{"compound": "polar o-phase (Pca21) HfO2 (001) film with 6 layers of metal ions and vacuum on both sides", "system": "c-axis polar slab, 1×2 periodicity, 2 × (OH⁻ on the positive, H⁺ on the negative face), 1 La_Hf and 1 F_O per 52 Å² cell, dopants in the top cation layer of the P+ surface", "method": "r2SCAN+rVV10", "remark": "not checked against measurements", "mean change on doping in the bond vectors of cation layer 1, counted from the polarization's positive face [Å]": 0.28, "mean change on doping in the bond vectors of cation layer 2, counted from the polarization's positive face [Å]": 0.15, "mean change on doping in the bond vectors of cation layer 3, counted from the polarization's positive face [Å]": 0.04, "mean change on doping in the bond vectors of cation layer 4, counted from the polarization's positive face [Å]": 0.02, "mean change on doping in the bond vectors of cation layer 5, counted from the polarization's positive face [Å]": 0.01, "mean change on doping in the bond vectors of cation layer 6, counted from the polarization's positive face [Å]": 0.00}
{"compound": "M-phase (P21/c) HfO2 (001) film with 6 layers of metal ions and vacuum on both sides", "system": "2×1 cell, bare, 2 Y_Hf + 1 V_O per 53 Å² cell, dopants in the second cation layer", "method": "r2SCAN+rVV10", "remark": "not checked against measurements; includes a move of the O vacancy to the surface", "average bond-vector distortion on doping, cation layer 1 counted from the dopant side [Å]": 0.69, "average bond-vector distortion on doping, cation layer 2 counted from the dopant side [Å]": 0.26, "average bond-vector distortion on doping, cation layer 3 counted from the dopant side [Å]": 0.11, "average bond-vector distortion on doping, cation layer 4 counted from the dopant side [Å]": 0.05, "average bond-vector distortion on doping, cation layer 5 counted from the dopant side [Å]": 0.03, "average bond-vector distortion on doping, cation layer 6 counted from the dopant side [Å]": 0.02}